Calculated properties

formula  symmetry  case  theory  remark  result
Pd₂Ta  Immm  structure optimized with r2SCAN, axes chosen so that c > b > a  DFT-PBEsol  -  Sharvin conductance per unit area through the (111) plane 0.901 ×10¹⁵ S/m²
W2CoB2  Immm  -  DFT-r2SCAN  not checked against measurements  Sharvin conductance per unit area through the (001) plane 0.555 ×10¹⁵ S/m²; Sharvin conductance per unit area through the (100) plane 0.728 ×10¹⁵ S/m²; Sharvin conductance per unit area through the (010) plane 0.829 ×10¹⁵ S/m²; Sharvin conductance per unit area through the (110) plane 0.750 ×10¹⁵ S/m²; Sharvin conductance per unit area through the (101) plane 0.703 ×10¹⁵ S/m²; Sharvin conductance per unit area through the (011) plane 0.761 ×10¹⁵ S/m²
Au₂YSi₂  I4/mmm  relaxed using the r2SCAN functional  DFT-PBEsol  -  Sharvin conductance per unit area through the (001) plane 0.458 ×10¹⁵ S/m²; Sharvin conductance per unit area through the (100) plane 0.432 ×10¹⁵ S/m²; Sharvin conductance per unit area through the (110) plane 0.429 ×10¹⁵ S/m²; Sharvin conductance per unit area through the (101) plane 0.446 ×10¹⁵ S/m²; Sharvin conductance per unit area through the (111) plane 0.434 ×10¹⁵ S/m²
beta-Pd₃Nb  -  after r2SCAN structural relaxation, unit cell with c < a < b  LAK  -  Sharvin conductance per unit area through the (001) plane 0.260 ×10¹⁵ S/m²; Sharvin conductance per unit area through the (100) plane 0.613 ×10¹⁵ S/m²; Sharvin conductance per unit area through the (010) plane 0.205 ×10¹⁵ S/m²; Sharvin conductance per unit area through the (110) plane 0.572 ×10¹⁵ S/m²; Sharvin conductance per unit area through the (101) plane 0.447 ×10¹⁵ S/m²; Sharvin conductance per unit area through the (011) plane 0.259 ×10¹⁵ S/m²